{"compound": "palladium–platinum neutral-atom pair in isolation", "system": "lowest state found, referenced to the free atoms", "method": "scalar-relativistic ωB97M-V", "remark": "not checked against measurements", "interatomic potential at 0.9 Å [eV]": 432.4, "interatomic potential at 1 Å [eV]": 264.6}
{"compound": "wurtzite GaN", "space_group": "P6₃mc", "system": "complex of a substitutional B impurity at the Ga site and a substitutional Li impurity at the Ga site, lowest-energy configuration for each charge state", "method": "HSE06", "remark": "not checked against measurements", "change in defect formation energy at -1.5% volumetric strain under hydrostatic deformation, charge state -1, Fermi level at the VBM [meV]": -204, "change in defect formation energy at +1.5% volumetric strain under hydrostatic deformation, charge state -1, Fermi level at the VBM [meV]": 185, "E_form(ε_biax = -2%) − E_form(ε_biax = 0), (001) plane, q = -1, E_F = E_V [meV]": -491, "E_form(ε_biax = +2%) − E_form(ε_biax = 0), (001) plane, q = -1, E_F = E_V [meV]": 206, "ΔE_form (-1% strain, uniaxial stress ∥ [100], q = -1, E_F at VBM, most stable orientation) [meV]": -133, "ΔE_form (+1% strain, uniaxial stress ∥ [100], q = -1, E_F at VBM, most stable orientation) [meV]": 1}
{"compound": "gas-phase dissociative electron attachment e⁻ + GeH2(iPr) → GeH(iPr)⁻ + H", "method": "r²SCAN-D4//ωB97X-D3(BJ)", "remark": "not checked against measurements", "thermodynamic energy threshold E_thr at 0 K [eV]": 1.46}
{"compound": "VSi₂", "space_group": "P6₂22", "system": "substitutional Cu impurity at the vanadium site", "method": "r²SCAN + defect scattering theory", "remark": "not checked against measurements; only the initial slope, as a whole at.% may add far less", "direction-averaged residual resistivity per atomic percent in the dilute limit [μΩ cm per at.%]": 73.4, "Δρ_0,a/c in the dilute limit [μΩ cm per at.%]": 92.4, "Δρ_0,c per at.% in the dilute limit [μΩ cm per at.%]": 35.3}
{"compound": "NbC", "space_group": "Fm3̄m", "system": "(110) surface, uppermost C in a slab model cut with steps, 15.8 Å thick, lateral cell dimensions 4.48 by 6.34 Å", "method": "r2SCAN", "remark": "may depend on the slab's thickness; r2SCAN probably overstates the clean faces' magnetism", "QTAIM atomic charge [e]": -1.64, "d_min(C-Nb) [Å]": 2.196}
{"compound": "gas-phase ion-pair formation e⁻ + AlMe2(OSiMe3) → AlMe2⁺ + OSiMe3⁻ + e⁻", "method": "r²SCAN-D4//ωB97X-D3(BJ)", "remark": "not checked against measurements", "thermodynamic energy threshold E_thr at 0 K [eV]": 9.09}
{"compound": "interstitial Zn in organosilicate glass (SiCOH) with CH₂ making up a quarter of the inter-silicon bridges", "system": "mean of per-cell minimum-energy sites", "method": "r2SCAN", "remark": "not checked against measurements; the glass is a bond-switching model", "(2+/0) defect level above the top of the valence band [eV]": 1.35}
{"compound": "amorphous SiO2 with 4.1 OH per nm²", "system": "O atom (in C3H9O3Si; bonded to C and Si; accepting an H bond from O) of the adsorbed product of the step O-H* + SiPh(OMe)3 → O-Si(OMe)3* + C6H6, coverage 0.69 per nm²", "method": "PBEsol ΔSCF on r²SCAN+rVV10 geometries", "remark": "its lab check passed, but had no case like this; one small patch, and a learned potential made the glass; the surface is metastable, as it has a lower form; the product may have lower forms", "O 1s binding energy (referenced to the vacuum level of the adsorbate-free surface, calibrated to one measured line) [eV]": 538.61, "binding energy offset of the oxygen 1s photoemission peak from the substrate's own peak [eV]": 0.45}
{"compound": "bare Si(100) in the p(2×2) buckled-dimer reconstruction", "system": "I atom (in I3Ti; bonded to Ti, and to Si of the surface; one of 2 alike) of reacted TiI4 (split into I3Ti (on Si) and I (on Si)), 0.85 nm⁻² coverage", "method": "r²SCAN ΔSCF on r²SCAN+rVV10 geometries", "remark": "its lab check passed, but had no case like this; other products may be lower", "I 3d5/2 binding energy (referenced to the vacuum level of the adsorbate-free surface, calibrated to one measured line) [eV]": 625.05}
{"compound": "aqueous Si-N acid hydrolysis of Si(NHSiH₃)₂(NH₂)-NH₂ (SiN cluster model) with H₃O⁺", "system": "3 additional explicit H₂O, etchant at 1 mol L⁻¹, associative reaction path", "method": "ωB97M-V/SMD//B3LYP-D4", "remark": "this method missed its lab check; in ωB97M-V/SMD it lies below a neighboring minimum, so is no barrier from that side", "G(TS2) − G(separated reactants) for H transfer at 25 °C [kJ mol⁻¹]": -2.3}
{"compound": "gaseous SiMeI3⁺", "system": "doublet, rearranged, cation of: triiodo(methyl)silane", "method": "ωB97X-D3(BJ)", "internuclear separation R(Si–C) [Å]": 1.835, "smallest Si–I separation [Å]": 2.349}
{"compound": "amorphous InGaO_x (In/Ga = 3/1)", "system": "O atom (neighbours In at 2.14 Å (which has 5 O), In at 2.18 Å (6 O), In at 2.29 Å (4 O), In at 2.34 Å (6 O); 2.76 Å from the defect) at an O vacancy (charge 0; the missing O was bonded to 3 In; nearest metals In at 1.7 Å, In at 2.0 Å, In at 2.1 Å, In at 3.7 Å and In at 3.7 Å), 1 eV line broadening, absolute energy scale set by the measured peak of ZnO", "method": "r²SCAN with a full core hole", "remark": "such values missed their lab check; a learned potential made the glass; the structure isn't a minimum in HSE06; it may ionize in a larger cell", "O K-edge absorption threshold (taken at a cross-section of 0.25 Mb) [eV]": 531.19, "O K-edge XAS centroid (528–548 eV) [eV]": 537.62, "O K-edge XANES peak energy (peak 1 of 3) [eV]": 533.3, "O K-edge XAS peak position (peak 2 of 3) [eV]": 535.3, "O K-edge photoabsorption peak location (no. 3 of 3) [eV]": 537.3}
{"compound": "reaction Ru(CH2CHCHCH2)(CO)3(g) + 11/2 O2(g) → Ru(s) + 4 CO2(g) + 3 CO(g) + 3 H2O(g)", "method": "ωB97M(2) with measured sublimation enthalpies", "remark": "the same calculation in ωB97M-V missed its lab check", "change in enthalpy on reaction, ΔH, at 298 K [eV]": -22.36}
{"compound": "an O vacancy near the interface of amorphous Al2O3 on amorphous InGa3Zn2O8", "system": "0.7 Å into the amorphous Al2O3 from interface 1, at a site bonded to 3 Al", "method": "TASK", "remark": "one site in one model; shallow levels aren't counted; a lower structure may be missing", "stable charge state q for any E_F in the a-InGa₃Zn₂O₈ gap [e]": 2}
{"compound": "the gas-phase reaction SeBr2 + H2O → SeBr(OH) + HBr", "method": "r²SCAN-D4//PBE0-D3(BJ)", "remark": "not checked against measurements", "ΔH_rxn at 298 K [kJ mol⁻¹]": 60.0}
{"compound": "N replacing one Rh atom at a depth of 3.3 Å in Si-terminated RhSi(011) (MnP structure)", "system": "lattice parameters b < a < c, N moves off the lattice site on relaxation", "method": "rev-vdW-DF2", "remark": "this method missed its lab check on pure metals", "substitution energy E_sub with NH₃ gas minus 3/2 H₂ as the N reservoir and solid Rh as the Rh reservoir [eV]": 3.18}
{"compound": "Ge", "space_group": "Fd3̄m", "system": "substitutional Al on the Ge site at the (111) intrinsic stacking fault, q = 0, with its own carrier (heavy-doping limit), referenced to the same site in the bulk", "method": "r²SCAN (VASP)", "remark": "not checked against measurements", "site energy at 0.4 Å from the fault center (hexagonal stacking) [eV]": -0.052, "site energy at 2.9 Å from the fault center (hexagonal stacking) [eV]": -0.043, "site energy ΔE in a cubic (ABC) stacking environment, 3.7 Å from the central plane of the planar defect [eV]": -0.031, "site energy ΔE in a cubic (ABC) stacking environment, 10.3 Å from the central plane of the planar defect [eV]": -0.004}
{"compound": "polar orthorhombic (Pca21) Hf0.5Zr0.5O2 with La on 6.25% of the cation sites, Ti on 3.12% of the cation sites and compensating vacancies on 1.56% of the O sites", "system": "stress-free, one quasi-random Zr15Hf14La2TiO63 cell, single domain, axis 1 the long one and 3 along the polarization as counted from fluorite", "method": "r2SCAN", "remark": "not checked against measurements", "C11 [GPa]": 290, "C22 [GPa]": 360, "C33 [GPa]": 356, "C23 [GPa]": 116, "C13 [GPa]": 86, "C12 [GPa]": 110}
{"compound": "β-Si3N4(0001) with 6.0 NH2 and 6.0 NH per nm²", "system": "C atom (in C4H10Al; bonded to 2 H, C and Al; one of 2 alike) of the adsorbed product of the step N-H* + AlEt3 → N-AlEt2* + C2H6, coverage 0.67 per nm²", "method": "r²SCAN ΔSCF on r²SCAN+rVV10 geometries", "remark": "not checked against measurements; the product may have lower forms", "C 1s core-level shift vs. C bonded to 2 H, C and Al in gas-phase Al(C2H5)3 [eV]": -2.55, "initial-state part of the C 1s shift (relative to C bonded to 2 H, C and Al in gaseous AlEt3) [eV]": -1.36, "final-state (screening) part of the C 1s shift (relative to C bonded to 2 H, C and Al in gaseous AlEt3) [eV]": -1.19}
{"compound": "gaseous HOSFO", "method": "ωB97M-V//ωB97X-D3(BJ)", "remark": "not checked against measurements", "adiabatic electron affinity for forming the anion as weakly bound fragments [eV]": 2.05}
{"compound": "Ag-for-Nb substitution in amorphous NbN", "system": "unweighted average over sites", "method": "PBEsol on r²SCAN geometries", "remark": "not checked against measurements; a learned potential made the glass; some hops differ from the host atom's; sites were chosen for an easy hop of the host's atom", "E_b(solute–V_Nb), neighbouring pair, positive for attraction [eV]": 0.33}
{"compound": "thermal (plasma-free) ALD of Ir on Ir(211), IrF₆ + B₂H₆ chemistry", "system": "doses: 10 Pa for 2 s then 100 Pa for 10 s, with 5 s purges", "method": "a mean-field microkinetic model on optB88-vdW//rev-vdW-DF2 (worse than guessing on published processes)", "remark": "this model missed its lab check; every site acts as a step edge in the model; saturation is unsure, as dense layers rebuild the surface", "upper edge of the ALD window within the scanned range of 50 to 400 °C [°C]": 200}
{"compound": "a-Ta₂O₅ with an OH site density of 4.7 sites/nm²", "system": "reaction O-H* + Ru(chd)(CO)3 → O-Ru(CO)3(chd·H)* (Ru(chd)(CO)3 = tricarbonyl(1,3-cyclohexadiene)ruthenium), 1.27 nm² supercell", "method": "rev-vdW-DF2//r²SCAN+rVV10", "remark": "r2SCAN+rVV10 missed its lab check on barriers; one patch of a glass that a learned potential made; the slab has a lower form", "energy barrier with respect to the adsorbed state [eV]": 1.38, "energy of the transition state with respect to the separated reactants [eV]": 0.44}
{"compound": "(111) slab in vacuum with 5 cation layers cleaved from bulk cubic ZrO₂ (space group P4̄3m)", "system": "each surface carrying 2 added H₂O per 45 Å²", "method": "r²SCAN on r²SCAN+rVV10 geometries", "remark": "not checked against measurements; the film left that phase as it relaxed, and what it became depends on the search; sensitive to the arrangement of H", "absolute electrostatic potential energy difference between the vacuum regions on either side of the slab [eV]": 0.24}
{"compound": "phosphosilicate glass with one P to eight Si (modelled as Si32P4O74)", "system": "one Xe atom, at one cell's lowest site, centred 3.25 Å from the nearest atom of the undisturbed glass, closest contact Xe to O 3.32 Å", "method": "r²SCAN+rVV10", "remark": "not checked against measurements; the glass is a bond-switching model", "binding energy of the dissolved species in the host (free gas as zero, negative if bound) [eV]": -0.34, "ZPE term in the dissolution energy [eV]": 0.01}
{"compound": "tetragonal (P42/nmc) HfO2 with La on 12.5% of the cation sites and compensating vacancies on 3.12% of the O sites", "system": "stress-free, one quasi-random Hf28La4O62 cell", "method": "LDA", "remark": "the same calculation in r2SCAN+rVV10 missed its lab check; the tetragonal cell is distorted, and is tetragonal only on average; linear only in small fields; nearer to cubic than to tetragonal", "mean static k value at fixed strain": 35.3, "lowest eigenvalue of the clamped static dielectric tensor": 25.6, "intermediate principal value of the clamped static dielectric tensor": 29.1, "highest principal static relative permittivity at constant strain": 51.1}
{"compound": "Co segregated to the coincidence interface between Ru(0001) and Si-terminated 3C-SiC(111)", "system": "areal solute density 1/0.76 nm⁻², commensurate 4:3 surface cells, θ = 30°, ε(SiC) = 1.4%, 1.4%", "method": "RPBE", "remark": "the same calculation in r2SCAN missed its lab check; an idealized interface, with no sites tried inside the SiC", "Rice-Wang embrittlement energy per solute atom, signed negative for embrittlers and positive for cohesion enhancers, solute ending up on the Ru fracture surface [eV]": 0.00}
{"compound": "zinc-blende SiGe", "system": "substitutional Ta impurity at the Si site, ordered compound, not a random alloy, M_tot(q = 0) = 1 μB, M_tot(q = -1) = 2 μB", "method": "DD-r²SCAN", "ΔQ (0/-1) [amu^½ Å]": 0.81, "largest atomic displacement between the 0 and -1 charge states [Å]": 0.02}
{"compound": "wurtzite-structure AlN containing 4.17 at.% calcium and 2.08 at.% vanadium relative to total cations", "system": "single-domain, fully relaxed Al₄₅Ca₂VN₄₈ supercell, one special quasi-random structure", "method": "PBEsol", "remark": "the same calculation in r2SCAN+rVV10 missed its lab check", "piezoelectric coefficient d33 [pm/V]": 7.2, "piezoelectric coefficient d31 [pm/V]": -2.9, "piezoelectric coefficient d15 [pm/V]": -3.3, "d33,f with in-plane substrate clamping, along c [pm/V]": 5.15}
{"compound": "Ni₃Si", "space_group": "Pm3̄m", "system": "superlattice extrinsic stacking fault (SESF) on (111), 1/3[1̄1̄2] shear on each of two adjacent planes", "method": "RPBE on r²SCAN geometries", "remark": "the same calculation in r2SCAN missed its lab check", "planar fault energy [mJ/m²]": 398}
{"compound": "the gas-phase dissociative ionization e⁻ + HCHO → CH2 + O⁺ + 2 e⁻", "method": "ωB97M-V//ωB97X-D3(BJ)", "remark": "not checked against measurements; unsure, as CCSD(T) disagrees", "thermodynamic energy threshold E_thr at 0 K [eV]": 21.49}
{"compound": "amorphous In-Ga-Zn-O (In:Ga:Zn = 1:1:2)", "system": "O atom (bonded to 1 In and 3 Zn; 3.78 Å from the defect) at an O vacancy (charge +2; the missing O was bonded to 1 Ga and 2 Zn; nearest metals Zn at 1.9 Å, Zn at 2.1 Å, Ga at 2.6 Å, Ga at 3.1 Å and Zn at 3.2 Å)", "method": "HSE06 on r²SCAN geometries", "remark": "such values missed their lab check; a learned potential made the glass", "¹⁷O quadrupolar coupling constant C_Q [MHz]": -3.30}